Calculated properties

Crystal; Symmetry; System; Functional; Remark; Substitution energy E_sub [eV]
Zr₂TiCN₂; P3m1; Ta at the Zr position (next to 3 C and 3 N), substitution level 1/8; PET-OMat-S (machine-learned potential); -; 0.90
TaPtSe₂Te₂; P3̄m1; Bi at the Se position, substitution level 1/8; MACE-MPA-0 (machine-learned potential); doubtful: it includes the strain energy of another functional's geometry; 0.33
HfSe₃; P2₁/m; Cu at the Se position (site 1 of 3), substitution level 1/24; r2SCAN+D3(BJ); doubtful; 0.65
Hg₂Zn₄SeTe₅; Cm; Al at the Hg position (next to 2 Se and 2 Te), substitution level 1/6; mBEEF; doubtful: it includes the strain energy of another functional's geometry; -0.29